rev-vdW-DF2 gives cyclo[CH(SiI)CHCHCHCH](ads) → cyclo[CH(Si)CHCHCHCH](ads) + I(ads) on the Ni-terminated (100) surface of δ-Ni2Si, indexed with b < a < c (remark: not checked against measurements) a reaction energy (each species adsorbed separately) of -0.89 eV.

r²SCAN+rVV10 predicts that the reaction Ga (second layer) + Si (top layer) → Ga (top layer) + Si (second layer) (direct exchange between the top two layers; the two bonded atoms swap places directly, with no adatom or vacancy to help) on clean Si(001)-2×1, strained by +1.5% in its plane (2.44 nm² cell) (remark: not checked against measurements; a bare dimer is flat rather than buckled in some state; on this stretched face a flat dimer may be lower) has a reaction energy of -0.46 eV and a reaction energy (to the product, at the best site found) of -0.58 eV.

RPBE//rev-vdW-DF2 predicts that the surface reaction Ti(CH3CH(CH3)O)(NH2)(ads) + H(ads) → Ti(NH2)(ads) + CH3CH(CH3)OH(ads) on N/Ti-terminated TiN(100) (remark: this method puts whole depositions too far uphill) has a reaction energy (each species adsorbed separately) of 1.87 eV.

r²SCAN+rVV10 predicts that the etch step *RhF2 + *F → RhF3(g) (the Rh is an adatom, and takes F from the terrace) on Rh(111) with 1.0×10¹⁴ F/cm² on its terrace (cell area 0.99 nm²) (remark: not checked against measurements; a structure isn't fully relaxed; r2SCAN+rVV10's magnetism here may be an artefact; the open-shell product is less sure) has a reaction energy (to the separated products) of 4.10 eV, a desorption energy of the gaseous product of 3.73 eV and a desorption energy of the gaseous product (from its lowest adsorbed form found) of 3.95 eV.